Computed values

According to r2SCAN+U, KNiCl₃ (space group #185) has a mean vibrational wavenumber of the K sublattice of 78 1/cm, a mean vibrational wavenumber of the Ni sublattice of 170 1/cm and a mean vibrational wavenumber of the Cl sublattice of 166 1/cm.

At the DFT-r2SCAN level, HgZnS₂ (space group #122) shows a mean vibrational wavenumber of the Hg sublattice of 58 1/cm, a mean vibrational wavenumber of the Zn sublattice of 145 1/cm and a mean vibrational wavenumber of the S sublattice of 256 1/cm.

At the DFT-r2SCAN level, MgZr₂N (space group #166) shows a mean vibrational wavenumber of the Mg sublattice of 199 1/cm, a mean vibrational wavenumber of the Zr sublattice of 175 1/cm and a mean vibrational wavenumber of the N sublattice of 451 1/cm.

According to r2SCAN+rVV10, Si2Te3 (space group P-31m) has a mean vibrational wavenumber of the Si sublattice of 261 1/cm and a mean vibrational wavenumber of the Te sublattice of 97 1/cm.

According to DFT-r2SCAN, chalcopyrite CuBS₂ has a mean vibrational wavenumber of the Cu sublattice of 139 1/cm, a mean vibrational wavenumber of the B sublattice of 561 1/cm and a mean vibrational wavenumber of the S sublattice of 330 1/cm.

At the DFT-r2SCAN level, BaMgF₄ (space group #36) shows a mean vibrational wavenumber of the Ba sublattice of 101 1/cm, a mean vibrational wavenumber of the Mg sublattice of 350 1/cm and a mean vibrational wavenumber of the F sublattice of 266 1/cm.

At the r2SCAN+rVV10 level, Al2SbP (space group P-4m2) shows a mean vibrational wavenumber of the Al sublattice of 292 1/cm, a mean vibrational wavenumber of the Sb sublattice of 129 1/cm and a mean vibrational wavenumber of the P sublattice of 278 1/cm.

According to r2SCAN+U, ZnScMo₃O₈ (space group #9) has a mean vibrational wavenumber of the Zn sublattice of 180 1/cm, a mean vibrational wavenumber of the Sc sublattice of 264 1/cm, a mean vibrational wavenumber of the Mo sublattice of 226 1/cm and a mean vibrational wavenumber of the O sublattice of 447 1/cm.

According to DFT-r2SCAN, PtS (space group #131) has a mean vibrational wavenumber of the Pt sublattice of 128 1/cm and a mean vibrational wavenumber of the S sublattice of 368 1/cm.

At the r2SCAN+rVV10 level, SbAsTe₃ (space group #62) shows a mean vibrational wavenumber of the Sb sublattice of 95 1/cm, a mean vibrational wavenumber of the As sublattice of 120 1/cm and a mean vibrational wavenumber of the Te sublattice of 94 1/cm.

At the DFT-r2SCAN level, half-Heusler LuNiSb (space group F-43m) shows a mean vibrational wavenumber of the Lu sublattice of 115 1/cm, a mean vibrational wavenumber of the Ni sublattice of 174 1/cm and a mean vibrational wavenumber of the Sb sublattice of 143 1/cm.

At the r2SCAN+rVV10 level, GeSb₂Te₄ (space group #160) shows a mean vibrational wavenumber of the Ge sublattice of 117 1/cm, a mean vibrational wavenumber of the Sb sublattice of 90 1/cm and a mean vibrational wavenumber of the Te sublattice of 90 1/cm.

According to r2SCAN+rVV10, PtTe₂S₆ (space group #12) has a mean vibrational wavenumber of the Pt sublattice of 152 1/cm, a mean vibrational wavenumber of the Te sublattice of 117 1/cm and a mean vibrational wavenumber of the S sublattice of 242 1/cm.

At the r2SCAN+U level, ZnCoGeO₄ (space group #91) shows a mean vibrational wavenumber of the Zn sublattice of 187 1/cm, a mean vibrational wavenumber of the Co sublattice of 224 1/cm, a mean vibrational wavenumber of the Ge sublattice of 280 1/cm and a mean vibrational wavenumber of the O sublattice of 482 1/cm.

At the DFT-r2SCAN level, MgHf₃N₄ (space group #221) shows a mean vibrational wavenumber of the Mg sublattice of 314 1/cm, a mean vibrational wavenumber of the Hf sublattice of 148 1/cm and a mean vibrational wavenumber of the N sublattice of 511 1/cm.

At the DFT-r2SCAN level, Sr7CaRh2O12 (space group R32) shows a mean vibrational wavenumber of the Sr sublattice of 142 1/cm, a mean vibrational wavenumber of the Ca sublattice of 245 1/cm, a mean vibrational wavenumber of the Rh sublattice of 251 1/cm and a mean vibrational wavenumber of the O sublattice of 367 1/cm.